Computed values

r²SCAN+rVV10 predicts that Zr2RhCu [P2_1/m] has an a-axis plasma energy ħω_p of 3.13 eV, an ωp,b of 2.83 eV, a plasma frequency along the c axis of 2.99 eV and a maximum plasma frequency over all directions of 3.14 eV.